DFT results

## NiMgGeO4 (Imma)
r2SCAN+U results
minimum germanium–oxygen bond distance d_min: 1.77 Å
minimum magnesium–oxygen bond distance d_min: 2.06 Å
minimum nickel–oxygen bond distance d_min: 2.06 Å

## PtMg3Ba (Pm-3m)
r²SCAN results
minimum magnesium–platinum bond distance d_min: 2.58 Å
minimum barium–magnesium bond distance d_min: 3.64 Å

## C4H16CoN11O3 (C2/c)
r2SCAN+rVV10 results
minimum nitrogen–hydrogen bond distance d_min: 1.02 Å
minimum carbon–hydrogen bond distance d_min: 1.09 Å
NN N–N separation: 1.16 Å
minimum oxygen–nitrogen bond distance d_min: 1.24 Å
minimum cobalt–nitrogen bond distance d_min: 1.95 Å

## Ca3Pt2P3 (Cmcm)
r²SCAN results
NN P–P separation: 2.23 Å
minimum platinum–phosphorus bond distance d_min: 2.36 Å
minimum calcium–phosphorus bond distance d_min: 2.91 Å